SrNb2Ir2 in I4/mmm was studied in r²SCAN, where its electronic density of states near the Fermi level (within about 0.2 eV) equals 0.486 states/eV per atom.